DFT results

| compound | symmetry | method | result |
|---|---|---|---|
| BiSn2In3 | No. 11 | r2SCAN meta-GGA | unscreened plasma energy of free electrons 6.34 eV; least unscreened plasma energy over polarisations 5.55 eV; lowest plasmon 12.29 eV; plasmonic quality −ε1/ε2 at 633 nm 1.1; sunlight absorbed by an opaque piece 17 %; daylight through a 10 nm film 12 % |
| SnCuCa2 | No. 123 | r2SCAN meta-GGA | unscreened plasma energy of free electrons 5.44 eV; least unscreened plasma energy over polarisations 3.18 eV; lowest plasmon 11.68 eV; plasmonic quality −ε1/ε2 at 633 nm 0.35; sunlight absorbed by an opaque piece 34 %; daylight through a 10 nm film 35 % |
| CaIr4Ga6 | I-42m | r2SCAN meta-GGA | unscreened plasma energy of free electrons 2.60 eV; least unscreened plasma energy over polarisations 2.37 eV; lowest plasmon 14.21 eV; plasmonic quality −ε1/ε2 at 633 nm 0.11; sunlight absorbed by an opaque piece 46 %; daylight through a 10 nm film 33 % |
| Mg2RhPt | Fm-3m | r2SCAN meta-GGA | unscreened plasma energy of free electrons 6.32 eV; lowest plasmon 15.72 eV; plasmonic quality −ε1/ε2 at 633 nm 0.60; sunlight absorbed by an opaque piece 34 %; daylight through a 10 nm film 28 %; mean interband ε2 from 800 to 2500 nm 23 |